First-principles data

- In$_{4}$SiS$_{4}$ (#9): r2SCAN+rVV10 ∂E$_{g}$/∂p -113 meV/GPa, calculated volumetric deformation potential of the energy gap 2.66 eV, calculated volume deformation potential of the minimum direct band gap 2.36 eV, incompressibility K 23.5 GPa
- AgCuF$_{3}$ (#14): r²SCAN ∂E$_{g}$/∂p -34.1 meV/GPa, calculated volumetric deformation potential of the energy gap 2.37 eV, calculated volume deformation potential of the minimum direct band gap 2.48 eV, slope of ln(magnetic moment) vs. ln(volume) 0.06, incompressibility K 69.5 GPa
- Rb$_{2}$PtBrCl$_{3}$ (#38): r2SCAN+rVV10 ∂E$_{g}$/∂p -60.6 meV/GPa, calculated volumetric deformation potential of the energy gap 0.91 eV, calculated volume deformation potential of the minimum direct band gap 0.91 eV, incompressibility K 15.1 GPa
- VAsO$_{4}$ (#52): r²SCAN ∂E$_{g}$/∂p -12.5 meV/GPa, calculated volumetric deformation potential of the energy gap 1.02 eV, calculated volume deformation potential of the minimum direct band gap 0.87 eV, incompressibility K 81.3 GPa